Simulation summary

Task: estimate the DFT-LDA result for Zn5CdS2Se4 (#1).
Answer: calculated direct band gap 1.133 eV

Q: What does DSH give for BeCdZn2S4 (R3m) (+1.5% biaxial strain in the (0001) plane)?
A: The calculated direct band gap is 3.474 eV.

Q: What does DD-RSH-CAM give for antifluorite Li2S (Fm-3m)?
A: The calculated direct band gap is 6.274 eV.

Task: estimate the r2SCAN0 result for Ga3AlP2As2 (#38).
Answer: calculated direct band gap 2.992 eV

Task: estimate the DD-RSH-CAM result for GaAl4PAs4 (Imm2).
Answer: calculated direct band gap 2.436 eV

Task: estimate the HSE06 hybrid DFT result for TiFeCoGa (#216) (on the lattice of TiFeCoAl).
Answer: calculated direct band gap 1.033 eV and maximum local spin moment 0.001 Bohr magnetons

Q: What does TASK give for Zn2SSe (Pmc21)?
A: The calculated direct band gap is 3.350 eV.

Experimentally, In0.5Al0.5N (alloy, wurtzite, P63mc) has an optical gap of 2.56 eV (film, sputtered on sapphire, degenerate n-type 10^20-10^21 cm-3, Burstein-Moss shifted).
Q: What does DD-PBE0 give for ordered In0.5Al0.5N (#156) (+0.5% biaxial strain in the (11-20) plane)?
A: The calculated direct band gap is 1.987 eV.